First-principles data

Q: What does DFT (r2SCAN) give for K3Ag2F7 (space group Ccce)?
A: The electric field gradient (EFG) Vzz at silver nuclei is 0.89 ×10²¹ V/m² and the η of the EFG at Ag is 0.28.